First-principles data

MoV in P4/nmm, no. 129, (101) surface plane, t_film = 10.9 Å; DFT-LDA; WF: 4.40 eV
WNb₃Si₂C₆ in P3m1, no. 156, Ta_Nb center (site 1 of 3), 1 out of 9; SOGGA; density of states within about 0.4 eV of the Fermi energy: 0.441 states/eV per atom